* tetragonal Ni₈Sn intermetallic in I4/mmm, tetragonal, +3% (001) biaxial strain: PBEsol cell volume per atom 11.5 Å3/atom